crystal, functional, remark, E − E(R-3m) [meV/atom]
thallium indium disulfide-III, r²SCAN, doubtful: it includes the strain energy of another functional's geometry, -2.49